Calculated properties

At the r2SCAN+rVV10 level, the ligand transfer F* + Al(CH3)3 → CH3* + AlF(CH3)2, which hands CH3 to a top Zn atom (originally bonded to 4 F and 1 O; already with 1 CH3 in place of as many F; already 4.5 Å from its original site) on fluorinated wurtzite ZnO(10-10), with 11.9 F per nm² (1.34 nm² cell) (remark: not checked against measurements; the surface is metastable, as it has a lower form) shows a lowest bound-state energy found, referenced to the separated reactants of -2.32 eV and a ΔE from the most strongly bound state found to the isolated products of 1.95 eV.
At the r2SCAN+rVV10 level, the ligand transfer F* + SiHCl(CH3)2 → Cl* + SiHF(CH3)2, which hands Cl to a top Al atom (originally bonded to 2 O and 2 F) on amorphous Al2O3 film surface carrying 7.2 fluorine atoms per nm² (1.11 nm² supercell) (remark: not checked against measurements; one patch of a glass that a learned potential made; the surface is metastable, as it has a lower form) shows a lowest bound-state energy found, referenced to the separated reactants of -1.27 eV and a ΔE from the most strongly bound state found to the isolated products of 1.11 eV.
At the HSE06-D3(BJ)//r2SCAN+rVV10 level, the ligand transfer F* + B(CH3)3 → CH3* + BF(CH3)2, which hands CH3 to a top In atom (originally bonded to 6 F) on InF3(01-12) (1.17 nm² cell) (remark: not checked against measurements) shows a lowest bound-state energy found, referenced to the separated reactants of -1.14 eV and a ΔE from the most strongly bound state found to the isolated products of 1.05 eV.
According to HSE06-D3(BJ)//r2SCAN+rVV10, the ligand transfer F* + TiCl4 → Cl* + TiFCl3, which hands Cl to a top Ga atom (originally bonded to 3 F and 2 O) on fluorinated β-Ga2O3(010), with 11.6 F per nm² (1.37 nm² cell) (remark: not checked against measurements; the surface is metastable, as it has a lower form) has a lowest bound-state energy found, referenced to the separated reactants of -2.02 eV and a ΔE from the most strongly bound state found to the isolated products of 1.35 eV.
At the ωB97M-V//r2SCAN+rVV10 level, the ligand transfer F* + BCl3 → Cl* + BFCl2, which hands Cl to a top Ca atom (originally bonded to 7 F) on CaF2 (111) surface (1.52 nm² supercell) (remark: not checked against measurements) shows a lowest bound-state energy found, referenced to the separated reactants of -2.10 eV and a ΔE from the most strongly bound state found to the isolated products of 1.29 eV.
At the r2SCAN+rVV10 level, the ligand transfer F* + AlCl(CH3)2 → Cl* + AlF(CH3)2, which hands Cl to a top Hf atom (originally bonded to 5 F and 3 O) on fluorinated (-111)-oriented slab of monoclinic HfO2 with 18.3 × 10¹⁴ fluorine atoms per cm² (1.31 nm² supercell) (remark: not checked against measurements; the starting site has a lower form; the surface is metastable, as it has a lower form) shows a lowest bound-state energy found, referenced to the separated reactants of -1.73 eV.
According to ωB97M-V//r2SCAN+rVV10, the ligand transfer F* + SiCl(CH3)3 → Cl* + SiF(CH3)3, which hands Cl to a top Mg atom (originally bonded to 5 F) on MgF2(110) (1.58 nm² cell) (remark: not checked against measurements) has a lowest bound-state energy found, referenced to the separated reactants of -1.44 eV.